Calculated properties

1. Cr2SiMoC4 in P3m1: PET-OMat-S (machine-learned potential) arithmetic mean of the Voigt and Reuss shear moduli 52.21 GPa, Hill-averaged Young's modulus 142.5 GPa, elastic constant C11 257.8 GPa, elastic constant C12 113.4 GPa, elastic constant C13 127.1 GPa, elastic constant C33 343.5 GPa